First-principles data

Hg2Zn4S2Te3Se [Cm] / DFT (PBEsol) / alloy formation enthalpy from the P3m1 parent compounds HgZn2SSe2 and HgZn2STe2: 1.91 meV/atom